First-principles data

TASK on r2SCAN geometries gives α-Ga₂O₃ (R-3c) with a 3.12% Ta fraction on the Ga sublattice (1.3×10²¹ cm⁻³) (periodic neutral doping, host r2SCAN lattice, site symmetry 1, without spin-orbit coupling) (remark: not checked against measurements; another form is close in energy, and other methods may prefer it; dopant states pin the Fermi level, so the carrier count is an estimate) a share of the conduction band edge on Ta of 1.0 % and a spin splitting of the conduction band edge (minority minus majority) of 0.033 eV.
r2SCAN on r2SCAN+rVV10 geometries gives Ta_Hf-doped HfS₂ (P-3m1) at 11.1% site fraction, 1.7×10²¹ Ta/cm³ (layered bulk crystal, periodic neutral dopants, pristine r2SCAN+rVV10 cell, no SOC) (remark: not checked against measurements) a share of the conduction band edge on Ta of 31 % and a spin splitting of the conduction band edge (minority minus majority) of 0.212 eV.